{"formula": "CoNi₄Si₁₀", "sg": "C2/m", "xc": "r2SCAN", "remark": "doubtful: it includes the strain energy of another functional's geometry", "heat of formation [eV/atom]": -0.39}
{"formula": "WMoN₂", "sg": "Pmm2", "xc": "SevenNet-l3i5 (machine-learned potential)", "heat of formation [eV/atom]": -0.23}
{"formula": "In₃Ga₃S₂Se₄", "case": "ultrathin sheet", "xc": "PBE", "remark": "doubtful: it includes the strain energy of another functional's geometry", "heat of formation [eV/atom]": -0.55}
{"formula": "La₂YAlO₆", "sg": "C2/m", "xc": "PBEsol", "remark": "doubtful: it includes the strain energy of another functional's geometry", "heat of formation [eV/atom]": -3.58}